First-principles data

| compound | space group | case | theory | remark | result |
|---|---|---|---|---|---|
| Si | - | As_Si–Sb_Si pair | HSE06 | - | pair binding energy (isolated defects minus complex) for EF at the VBM -0.56 eV; pair binding energy (isolated defects minus complex) for EF at midgap -0.56 eV; pair binding energy (isolated defects minus complex) for EF at the CBM 0.10 eV; pair binding energy (isolated defects minus complex) for neutral pair from neutral constituents 0.10 eV |
| rhombohedral perovskite AlLaO3 | - | Hf_Al–V_Al pair | PBE0 | the host may rearrange around Hf_Al–v_Al(+1) | pair binding energy (isolated defects minus complex) for (Hf_Al–V_Al)[1+] from Hf_Al[1+] + V_Al[0] -0.06 eV |
| hexagonal BN | - | C_B–V_B pair | r2SCAN | v_B can rearrange into a lower defect | pair binding energy (isolated defects minus complex) for (C_B–V_B)[0] from C_B[1+] + V_B[1-] 1.60 eV; pair binding energy (isolated defects minus complex) for (C_B–V_B)[1-] from C_B[0] + V_B[1-] 2.56 eV; pair binding energy (isolated defects minus complex) for (C_B–V_B)[2-] from C_B[0] + V_B[2-] 2.33 eV |
| 2H-MoS2 | P63/mmc | C_S–Se_S pair | HSE06 | C_S–Se_S(-1) has its parts in two layers | pair binding energy (isolated defects minus complex) for (C_S–Se_S)[1-] from C_S[1-] + Se_S[0] 0.02 eV |